First-principles data

cubic intermetallic Al3Lu (#221), 0.2 at.% excess Al | r²SCAN + transition-state theory with r²SCAN vibrations (remark: this method missed its lab check on diffusion in compounds; a lower path may exist) | Arrhenius activation energy at 300 °C of the net-transport (not tracer) diffusivity of Al 1.71 eV | log10 of the net-transport (not tracer) diffusivity of Al in cm²/s at 100 °C -24.3 | log10 of the net-transport (not tracer) diffusivity of Al in cm²/s at 300 °C -16.2 | log10 of the net-transport (not tracer) diffusivity of Al in cm²/s at 400 °C -14.0 | prefactor of the net-transport (not tracer) diffusivity of Al 0.07 cm²/s | activation volume of the net-transport (not tracer) diffusivity of Al 0.33 atomic volumes
ZrAl (Cmcm), 0.2 at.% excess Al | RPBE + transition-state theory with r²SCAN vibrations (remark: the same calculation in r2SCAN missed its lab check on diffusion in compounds; a lower path may exist) | Arrhenius activation energy at 300 °C of the net-transport (not tracer) diffusivity of Al (along b) 3.42 eV | log10 of the net-transport (not tracer) diffusivity of Al in cm²/s at 100 °C (along b) -47.0 | log10 of the net-transport (not tracer) diffusivity of Al in cm²/s at 300 °C (along b) -30.9 | log10 of the net-transport (not tracer) diffusivity of Al in cm²/s at 400 °C (along b) -26.4
hexagonal intermetallic Al5W (#182), stoichiometric crystal | r²SCAN + transition-state theory with r²SCAN vibrations (remark: this method missed its lab check on diffusion in compounds; a lower path may exist) | Arrhenius activation energy at 300 °C of the net-transport (not tracer) diffusivity of Al (in the basal plane) 2.08 eV | log10 of the net-transport (not tracer) diffusivity of Al in cm²/s at 100 °C (in the basal plane) -29.4 | log10 of the net-transport (not tracer) diffusivity of Al in cm²/s at 300 °C (in the basal plane) -19.6 | log10 of the net-transport (not tracer) diffusivity of Al in cm²/s at 400 °C (in the basal plane) -16.9 | prefactor of the net-transport (not tracer) diffusivity of Al (in the basal plane) 0.05 cm²/s | activation volume of the net-transport (not tracer) diffusivity of Al (in the basal plane) 0.82 atomic volumes
orthorhombic intermetallic Al3Ni (#62), 0.2 at.% excess Ni | r²SCAN + transition-state theory with r²SCAN vibrations (remark: this method missed its lab check on diffusion in compounds; leaves out a mechanism that could be faster; a lower path may exist) | Arrhenius activation energy at 300 °C of the net-transport (not tracer) diffusivity of Al (along c) 1.70 eV | log10 of the net-transport (not tracer) diffusivity of Al in cm²/s at 100 °C (along c) -24.9 | log10 of the net-transport (not tracer) diffusivity of Al in cm²/s at 300 °C (along c) -16.9 | log10 of the net-transport (not tracer) diffusivity of Al in cm²/s at 400 °C (along c) -14.7 | prefactor of the net-transport (not tracer) diffusivity of Al (along c) 0.01 cm²/s | activation volume of the net-transport (not tracer) diffusivity of Al (along c) 0.80 atomic volumes
tetragonal zirconium trialuminide (#139), stoichiometric crystal, D023 structure | PBEsol + transition-state theory with r²SCAN vibrations (remark: the same calculation in r2SCAN missed its lab check on diffusion in compounds; a lower path may exist) | Arrhenius activation energy at 300 °C of the net-transport (not tracer) diffusivity of Al (in the basal plane) 2.58 eV | log10 of the net-transport (not tracer) diffusivity of Al in cm²/s at 100 °C (in the basal plane) -36.7 | log10 of the net-transport (not tracer) diffusivity of Al in cm²/s at 300 °C (in the basal plane) -24.6 | log10 of the net-transport (not tracer) diffusivity of Al in cm²/s at 400 °C (in the basal plane) -21.3
tetragonal vanadium trialuminide (#139), 0.2 at.% excess Al, D022 structure | RPBE + transition-state theory with r²SCAN vibrations (remark: the same calculation in r2SCAN missed its lab check on diffusion in compounds; a lower path may exist) | Arrhenius activation energy at 300 °C of the net-transport (not tracer) diffusivity of Al (in the basal plane) 2.71 eV | log10 of the net-transport (not tracer) diffusivity of Al in cm²/s at 100 °C (in the basal plane) -36.8 | log10 of the net-transport (not tracer) diffusivity of Al in cm²/s at 300 °C (in the basal plane) -24.0 | log10 of the net-transport (not tracer) diffusivity of Al in cm²/s at 400 °C (in the basal plane) -20.5
tetragonal intermetallic Re2Al (#139), 0.2 at.% excess Al | PBEsol + transition-state theory with r²SCAN vibrations (remark: the same calculation in r2SCAN missed its lab check on diffusion in compounds; a lower path may exist) | Arrhenius activation energy at 300 °C of the net-transport (not tracer) diffusivity of Al (along c) 5.60 eV | log10 of the net-transport (not tracer) diffusivity of Al in cm²/s at 100 °C (along c) -77.5 | log10 of the net-transport (not tracer) diffusivity of Al in cm²/s at 300 °C (along c) -51.1 | log10 of the net-transport (not tracer) diffusivity of Al in cm²/s at 400 °C (along c) -43.8
trigonal intermetallic Ni2Al3 (#164), stoichiometric crystal | RPBE + transition-state theory with r²SCAN vibrations (remark: the same calculation in r2SCAN missed its lab check on diffusion in compounds; leaves out a mechanism that could be faster; a lower path may exist) | Arrhenius activation energy at 300 °C of the net-transport (not tracer) diffusivity of Al (along c) 3.45 eV | log10 of the net-transport (not tracer) diffusivity of Al in cm²/s at 100 °C (along c) -46.9 | log10 of the net-transport (not tracer) diffusivity of Al in cm²/s at 300 °C (along c) -30.7 | log10 of the net-transport (not tracer) diffusivity of Al in cm²/s at 400 °C (along c) -26.1
trigonal intermetallic Pt2Al3 (#164), 0.2 at.% excess Al | RPBE + transition-state theory with r²SCAN vibrations (remark: the same calculation in r2SCAN missed its lab check on diffusion in compounds; a lower path may exist) | Arrhenius activation energy at 300 °C of the net-transport (not tracer) diffusivity of Al (along c) 1.26 eV | log10 of the net-transport (not tracer) diffusivity of Al in cm²/s at 100 °C (along c) -19.8 | log10 of the net-transport (not tracer) diffusivity of Al in cm²/s at 300 °C (along c) -13.9 | log10 of the net-transport (not tracer) diffusivity of Al in cm²/s at 400 °C (along c) -12.2
cubic intermetallic Zr3Al (#221), stoichiometric crystal | RPBE + transition-state theory with r²SCAN vibrations (remark: the same calculation in r2SCAN missed its lab check on diffusion in compounds; leaves out a mechanism that could be faster; a lower path may exist) | Arrhenius activation energy at 300 °C of the net-transport (not tracer) diffusivity of Al 3.63 eV | log10 of the net-transport (not tracer) diffusivity of Al in cm²/s at 100 °C -48.1 | log10 of the net-transport (not tracer) diffusivity of Al in cm²/s at 300 °C -31.0 | log10 of the net-transport (not tracer) diffusivity of Al in cm²/s at 400 °C -26.3
tetragonal niobium trialuminide (#139), stoichiometric crystal, D022 structure | r²SCAN + transition-state theory with r²SCAN vibrations (remark: this method missed its lab check on diffusion in compounds; leaves out a mechanism that could be faster; a lower path may exist) | Arrhenius activation energy at 300 °C of the net-transport (not tracer) diffusivity of Al (in the basal plane) 3.13 eV | log10 of the net-transport (not tracer) diffusivity of Al in cm²/s at 100 °C (in the basal plane) -43.3 | log10 of the net-transport (not tracer) diffusivity of Al in cm²/s at 300 °C (in the basal plane) -28.5 | log10 of the net-transport (not tracer) diffusivity of Al in cm²/s at 400 °C (in the basal plane) -24.4 | prefactor of the net-transport (not tracer) diffusivity of Al (in the basal plane) 0.09 cm²/s | activation volume of the net-transport (not tracer) diffusivity of Al (in the basal plane) 1.01 atomic volumes
orthorhombic intermetallic Ni5Al3 (#65), stoichiometric crystal, with the a axis shorter than b | PBEsol + transition-state theory with r²SCAN vibrations (remark: the same calculation in r2SCAN missed its lab check on diffusion in compounds; a lower path may exist) | Arrhenius activation energy at 300 °C of the net-transport (not tracer) diffusivity of Al (along a) 3.65 eV | log10 of the net-transport (not tracer) diffusivity of Al in cm²/s at 100 °C (along a) -49.7 | log10 of the net-transport (not tracer) diffusivity of Al in cm²/s at 300 °C (along a) -32.5 | log10 of the net-transport (not tracer) diffusivity of Al in cm²/s at 400 °C (along a) -27.7